Relaxed structures from a DFT study of a Ge vacancy near the interface of SiO2 on Si0.5Ge0.5(001) strained to Si

They can include metastable forms and reference structures, such as a clean host or a free molecule. Learned potentials proposed many of the starting structures, and made any amorphous part.

A periodic cell (Ge87H12O138Si178, charge -2), relaxed in HSE06:
415
Lattice="10.8886 10.8886 0 -10.8886 10.8886 0 0.5626 0.159 30.5215" pbc="T T T"
O -8.039 8.164 0.157
O 2.845 8.163 0.158
O -2.536 2.673 0.283
O -2.534 13.56 0.278
Si 1.684 7.079 0.616
Si -6.963 9.319 0.65
Si 4.391 15.052 0.65
Si 1.687 17.971 0.615
Si 3.922 9.316 0.653
Si -9.574 12.114 0.721
Si 1.31 12.112 0.73
Si -6.489 15.043 0.65
Si -3.395 7.353 0.802
Si -1.754 9.115 0.775
Si -3.618 12.426 0.788
Si 7.27 12.427 0.795
Si -3.392 18.234 0.794
Si -1.753 20.001 0.769
Si -1.461 3.783 0.867
Si -1.463 14.668 0.869
Si 2.806 5.404 1.894
Si 2.799 16.302 1.908
Si -2.589 5.497 2.033
Ge -5.282 8.232 1.973
Ge 0.121 8.226 1.99
Ge 5.608 8.221 1.964
Si -8.091 10.871 2.031
Si 2.793 10.867 2.035
Si -2.592 16.381 2.034
Ge 0.124 19.113 1.987
Si 8.276 10.822 2.147
Ge -5.19 13.673 2.07
Ge 5.692 13.678 2.067
Ge 0.1 2.626 2.184
Si -2.618 10.828 2.151
Ge 0.09 13.511 2.193
Ge 4.193 6.772 3.342
Si 1.527 4.08 3.403
Ge -6.698 6.787 3.353
Ge -6.696 12.281 3.391
Ge 4.191 12.278 3.389
Si 1.512 14.97 3.412
Si -3.894 4.158 3.489
Ge -1.193 6.797 3.464
Si -9.411 9.547 3.45
Si 1.472 9.546 3.456
Si 6.867 9.55 3.498
Si -4.029 9.565 3.51
Si -3.898 15.045 3.495
Ge -1.19 17.68 3.458
Ge -1.291 12.171 3.6
Ge 9.615 12.163 3.586
Si -8.03 8.199 4.797
Si -2.607 8.204 4.822
Si 2.852 8.174 4.779
Si -8.022 13.661 4.823
Si 2.858 13.659 4.818
Si -2.603 19.076 4.819
Si -2.589 2.77 4.875
Ge 0.169 5.394 4.867
Ge 0.129 10.813 4.949
Ge -5.373 10.914 4.905
Ge 5.517 10.893 4.885
Si -2.608 13.664 4.899
Ge -5.35 16.323 4.863
Ge 0.141 16.273 4.884
Ge 5.544 16.332 4.857
Ge 0.141 21.697 4.948
Si 4.138 9.513 6.238
Ge 1.557 17.687 6.231
Si -1.238 4.072 6.268
Si 4.164 4.1 6.27
Ge -3.936 6.834 6.254
Ge 1.557 6.803 6.251
Si -1.303 9.503 6.294
Si -6.759 9.56 6.275
Ge -9.354 12.268 6.255
Ge -3.969 12.306 6.306
Ge 1.521 12.276 6.256
Ge 6.951 12.271 6.262
Si -1.287 14.975 6.312
Si 4.18 14.975 6.251
Ge -3.931 17.709 6.255
Si -1.29 20.373 6.281
Si -2.594 5.415 7.634
Ge 0.121 8.176 7.649
Si 2.824 10.856 7.646
Ge 0.132 19.042 7.641
Ge 0.143 2.746 7.681
Si 2.855 5.424 7.699
Ge -5.335 8.238 7.662
Ge 5.547 8.201 7.654
Si -8.052 10.919 7.717
Si -2.621 10.883 7.675
Si 8.281 10.857 7.66
Ge 0.114 13.639 7.69
Ge -5.352 13.694 7.724
Ge 5.57 13.656 7.664
Si -2.669 16.291 7.712
Si 2.863 16.307 7.668
Ge -1.264 6.783 9.048
Si 1.488 9.533 9.048
Ge 4.177 12.239 9.031
Ge -1.256 17.655 9.048
Si 1.5 20.398 9.039
Si 1.518 4.071 9.089
Ge 4.199 6.811 9.114
Si 6.938 9.534 9.055
Si -3.973 9.587 9.085
Ge 9.625 12.23 9.074
Ge -1.313 12.276 9.109
Si 1.532 14.963 9.064
Si 6.986 14.97 9.056
Ge 4.195 17.702 9.08
Ge -6.778 12.381 9.162
Si -4.056 15.044 9.201
Si 8.268 8.146 10.408
Si -2.61 8.195 10.401
Ge 0.159 5.436 10.459
Si 2.796 8.195 10.458
Ge 0.115 10.862 10.463
Ge 5.549 10.874 10.461
Ge -5.359 10.957 10.485
Si 2.875 13.627 10.453
Si 8.304 13.641 10.483
Si -2.666 13.678 10.518
Ge 0.134 16.268 10.467
Ge 5.614 16.304 10.467
Si 2.839 19.099 10.469
Ge 0.118 21.689 10.462
Si 2.842 2.925 10.669
Ge 5.339 5.371 10.734
Si -1.275 9.479 11.809
Si 4.16 9.535 11.843
Si 9.575 9.459 11.81
Ge -9.353 12.198 11.82
Si -1.194 4.06 11.858
Ge 1.789 6.545 11.888
Ge -3.869 6.803 11.867
Si -6.728 9.583 11.855
Ge 1.563 12.227 11.856
Ge 6.919 12.277 11.88
Si -1.252 14.962 11.893
Si 4.223 14.958 11.851
Ge -3.924 17.682 11.863
Ge 1.532 17.66 11.861
Ge -4.096 12.408 11.968
Si 3.618 4.449 12.539
Ge 0.191 8.044 13.097
Ge 0.192 2.681 13.244
Ge -5.305 8.239 13.18
Ge 5.538 8.188 13.223
Si -2.688 10.831 13.156
Si 8.219 10.778 13.18
Ge 0.173 13.607 13.245
Ge 0.053 18.998 13.22
Si -2.511 5.401 13.262
Si -8.021 10.893 13.324
Si 2.88 10.864 13.31
Si -2.587 16.289 13.293
Si 2.92 16.29 13.253
Ge 5.555 13.678 13.362
Si -5.511 13.838 13.417
Si 1.902 3.963 14.338
Ge 4.23 6.526 14.383
Si 1.512 9.377 14.52
Ge -1.253 12.099 14.492
Ge 9.61 12.117 14.497
Si 1.467 20.328 14.546
Si -3.934 9.499 14.644
Si 6.888 9.509 14.643
Si 1.597 14.943 14.634
Ge 4.27 17.74 14.614
Ge -1.146 6.761 14.673
Si -3.91 14.998 14.74
Si 7.034 15.031 14.702
Ge -6.662 12.262 14.821
Ge 4.174 12.269 14.814
Ge -1.27 17.648 14.758
Ge 0.499 5.321 15.752
Si 2.923 8.03 15.807
Si 0.099 10.669 15.825
Si -2.507 13.516 15.92
Si 8.389 13.553 15.931
Si 0.056 21.592 15.861
Si -2.562 8.182 16.03
Si 2.807 19.05 15.966
Ge -5.053 5.705 16.09
Ge 5.842 5.758 16.075
Si 8.235 8.221 16.073
Ge 0.251 16.259 16.066
Si 3.067 2.963 16.177
Ge -5.222 10.838 16.156
Ge 5.645 10.877 16.158
Si 3.025 13.87 16.206
O -9.799 11.708 16.631
O 1.101 11.737 16.563
Si -0.688 3.664 16.995
Si 4.018 9.5 17.25
Si -0.805 14.471 17.197
Si 4.291 4.585 17.302
Si 1.901 6.52 17.262
Si -6.871 9.579 17.347
Si -1.42 9.721 17.314
Si 9.431 9.728 17.333
Si 4.254 15.48 17.332
Si -3.533 12.027 17.39
Si 7.345 12.053 17.398
Si 1.845 17.445 17.374
Si 0.813 2.029 17.667
O 2.308 2.662 17.661
Ge -3.897 7.155 17.746
Si 0.81 12.871 17.68
O 2.3 13.526 17.691
Ge 6.959 7.156 17.793
O 3.108 5.591 17.875
H 3.027 10.406 17.896
O -2.429 10.903 17.871
O 8.438 10.926 17.892
O 3.089 16.507 17.893
H -7.76 10.539 18.055
H -1.058 4.309 18.273
O 1.086 7.126 18.545
O -0.87 8.923 18.641
O -5.819 14.837 18.593
H -1.23 14.862 18.553
O 5.065 14.861 18.606
O -4.02 12.879 18.701
O 6.832 12.879 18.712
O 1.13 18.075 18.697
O -0.883 19.816 18.652
Si -5.505 8.526 18.869
Si 5.344 8.535 18.866
O 0.29 1.348 19.041
O 0.342 12.108 19.031
O -3.274 4.437 19.402
Si -0.202 7.632 19.357
Si -4.522 14.273 19.351
Si 6.365 14.282 19.357
O -3.301 15.345 19.44
Si -0.232 18.543 19.414
O -1.257 6.4 19.491
O -1.255 17.279 19.479
Si -2.834 5.997 19.635
O -4.914 9.82 19.719
O 5.902 9.855 19.703
Si -2.841 16.902 19.653
O -6.078 7.506 20.035
O 4.756 7.54 20.047
Si 0.028 1.289 20.619
Si 0.074 12.125 20.613
O 0.276 8.135 20.826
O -5.014 13.972 20.85
O 5.877 14.004 20.861
O 0.178 19.044 20.9
O -1.508 12.062 21.01
O 9.334 12.116 21.01
O 0.677 2.619 21.232
O -3.125 6.287 21.228
Si -5.204 10.386 21.208
Si 5.634 10.422 21.194
O -10.198 10.802 21.185
O 0.752 10.776 21.22
O 0.708 13.49 21.168
O -3.098 17.204 21.248
O -6.195 11.655 21.277
O 4.649 11.697 21.266
O -7.606 13.83 21.497
O 3.289 13.896 21.505
Si -6.28 7.657 21.634
Si 4.593 7.69 21.647
Si -6.141 13.214 21.706
Si 4.74 13.249 21.711
Si 0.104 9.409 21.801
O -3.801 10.86 21.83
O 7.039 10.911 21.802
Si 0.043 20.353 21.83
O 1.645 4.96 21.939
O 1.602 15.866 21.912
O 3.082 7.269 22.033
O -5.915 9.186 22.044
O 4.94 9.225 22.049
O -1.484 9.662 22.036
O 3.081 18.152 21.985
Si 1.827 3.34 22.085
O 9.35 9.729 22.078
Si -2.242 11.09 22.088
Si 8.589 11.155 22.089
Si 1.809 14.248 22.057
O -5.328 6.672 22.482
O 5.575 6.721 22.48
Si -3.834 6.1 22.671
Si -3.831 17.014 22.678
Si 2.341 16.983 22.815
Si 2.376 6.073 22.851
O -3.896 15.459 23.143
O -3.877 4.551 23.157
O 0.802 9.123 23.222
O -5.653 13.411 23.24
O 5.232 13.418 23.247
O 0.763 20.094 23.246
O 1.604 2.815 23.593
O 3.521 5.25 23.645
O -2.091 11.735 23.557
O 8.722 11.819 23.55
O 1.558 13.717 23.559
O 3.465 16.159 23.636
O -3.125 6.953 23.857
O 1.34 17.631 23.896
O -3.118 17.849 23.874
O 1.376 6.688 23.955
Si -4.659 14.374 24.076
Si 6.213 14.383 24.097
H 2.046 3.242 24.331
H 1.988 14.142 24.304
Si 0.692 8.07 24.432
Si 0.681 19.004 24.427
O -0.834 7.758 24.777
O -0.837 18.685 24.805
O -3.625 13.426 24.873
O 7.208 13.44 24.947
Si -2.758 12.068 24.979
Si 8.099 12.093 25.002
Si 3.964 5.096 25.177
Si -2.275 7.225 25.204
O -5.527 15.189 25.177
O 5.331 15.23 25.158
Si 3.926 16.009 25.161
Si -2.271 18.124 25.22
O -3.686 10.81 25.447
O 7.202 10.808 25.459
O 1.399 8.675 25.734
O 1.424 19.573 25.724
O 2.77 4.213 25.84
O 2.747 15.113 25.831
O 4.073 17.456 25.843
O 4.112 6.546 25.852
O -2.135 5.83 26.03
O -1.54 12.334 26.007
O 9.341 12.348 26.003
O -2.117 16.723 26.033
O -2.922 8.373 26.159
O 7.956 8.368 26.182
O -5.437 8.83 26.228
O 5.445 8.834 26.244
Si -3.995 9.558 26.434
Si 6.889 9.559 26.448
H -8.032 10.641 26.427
H 2.854 10.619 26.424
O 0.785 2.682 26.677
O 0.787 13.564 26.674
Si -6.332 7.663 26.93
Si 4.562 7.655 26.939
Si 2.153 9.438 26.938
Si -8.729 9.455 26.936
Si -0.714 2.237 27.14
Si 2.058 3.563 27.136
Si -0.711 13.118 27.141
Si 2.055 14.451 27.131
O -1.505 3.618 27.484
Si -1.89 5.198 27.501
O -7.635 8.4 27.547
O 3.243 8.376 27.541
O -1.501 14.502 27.48
Si -1.884 16.083 27.501
O 3.161 13.518 27.839
O -3.971 10.177 27.938
O -7.733 13.514 27.853
O -5.565 15.055 27.938
O 5.333 15.052 27.935
O -5.468 6.843 28.036
O 1.074 9.923 28.047
O 6.915 10.18 27.95
O 1.071 20.819 28.038
O 1.638 4.76 28.12
O 5.426 6.847 28.055
O 1.636 15.641 28.124
O -0.671 6.034 28.195
O -0.671 16.917 28.205
O -3.258 5.376 28.336
O -5.482 12.356 28.288
O 5.404 12.359 28.298
O -3.258 16.256 28.328
O -0.529 12.058 28.358
O 10.354 12.061 28.355
Si -6.29 13.73 28.544
Si 4.597 13.734 28.543
Si -4.838 16.347 28.618
Si 6.048 16.351 28.614
Si -4.717 11.123 29.022
Si 6.167 11.125 29.032
Si 0.595 5.529 29.081
Si 0.138 10.755 29.074
Si 11.025 10.758 29.069
Si 0.598 16.413 29.087
O -0.971 9.757 29.716
O 9.921 9.755 29.71
O 1.421 6.71 29.806
O -5.783 10.218 29.84
O 5.097 10.222 29.846
O 1.429 17.596 29.806
H -3.13 7.275 29.894
H -3.116 18.15 29.885
O -3.63 11.797 29.998
O 7.254 11.797 30.008
O -0.001 4.481 30.139
O -6.462 14.054 30.117
O 4.411 14.068 30.114
O 0.006 15.369 30.149
O -5.098 16.27 30.219
O 5.776 16.281 30.215
H 2.486 2.288 30.271
H 2.478 13.181 30.283
O -9.904 11.228 30.352
O 0.984 11.225 30.358
